Computed values

formula & symmetry & method & result \\
\hline
lutetium platinum arsenide (LuPtAs) & #187 & DFT (r2SCAN) & bulk modulus 125 GPa \\
lithium aluminum oxide (Li₃AlO₃) & #20 & GW (G₀W₀@r²SCAN) & calculated electronic band gap 8.31 eV \\